DFT results

At the r²SCAN level, hexagonal Cu<sub>5</sub>Ge (space group P-62m) (spin-orbit: if heavy) shows a phonon-limited resistivity at 300 K along the best direction of 5.40 μΩ cm, a ratio of the highest to the lowest resistivity by direction of 1.63, a phonon-limited resistivity at 77 K by Ziman's formula in r2SCAN, with any correction for spin-orbit coupling of 1.22 μΩ cm, a rise of the phonon-limited resistivity with temperature at 300 K in r2SCAN, with any correction for spin-orbit coupling of 0.356 % per K, a Drude lifetime of the electrons at 300 K in r2SCAN, with any correction for spin-orbit coupling of 12.8 fs and a plasma energy in r2SCAN, with any correction for spin-orbit coupling of 7.27 eV.